| crystal | system | theory | remark | isotropic hyperfine interaction with the oxygen-17 nucleus [MHz] | anisotropic ¹⁷O hyperfine coupling constant b (A∥ = a + 2b) [MHz] |
|---|---|---|---|---|---|
| α-quartz silicon(IV) oxide | aluminum–aluminum complex (Al_Si–Al_Si), charge -1, spin 1/2, about C1 symmetry, nucleus: O with 2 Al at 1.81 to 1.82 Å, with the most spin | r²SCAN on HSE06 geometries | in a test radical the isotropic part was over 25% off the all-electron value | -92.5 | -122 |
| alpha-aluminum(III) oxide | lanthanum substitutional on aluminum (La_Al), charge +1, spin 1/2, about C1 symmetry, nucleus: O with 4 Al at 1.88 to 2.22 Å and 1 O at 2.08 Å, with the most spin | r²SCAN on HSE06 geometries | in a test radical the isotropic part was over 25% off the all-electron value | -75.8 | -72.2 |